Simulation summary

Task: estimate the LAK on r2SCAN geometries result for an O atom (bonded to 3 In and 1 Zn; 3.18 Å from the defect) at interstitial H (charge -1; as a hydroxyl; nearest metals In at 2.3 Å, In at 2.7 Å, Zn at 2.8 Å, In at 2.8 Å and Zn at 3.0 Å) in a-InZnO (In:Zn = 1:1) (remark: such values missed their lab check; a learned potential made the glass; it may ionize in a larger cell; metals trap two of the electrons, and in HSE06 such forms are almost never as stable as charge +1; includes a lasting rearrangement of the glass).
Answer: nuclear quadrupole coupling constant C_Q of ¹⁷O 2.12 MHz

Q: What does DFT-r2SCAN give for a Zn atom (bonded to 4 O; 3.47 Å from the defect) at interstitial H (charge -1; as H on metal; nearest metals Zn at 1.7 Å, Zn at 1.8 Å, Zn at 3.5 Å, Ga at 3.6 Å and In at 3.7 Å) in underdense amorphous InGaZnO4 of density 5.24 g/cm³ (remark: not checked against measurements; a learned potential made the glass; usually not the lowest form at this charge; includes a lasting rearrangement of the glass; without the cell's charged background, about 0.2 eV higher per unit of positive charge; with the core hole its sign may differ)?
A: The initial-state contribution to the Zn 1s binding energy shift from the average over Zn atoms in the defect-free film is -0.14 eV and the initial-state zinc 1s core-electron binding energy minus that of the same atom without the defect is -0.01 eV.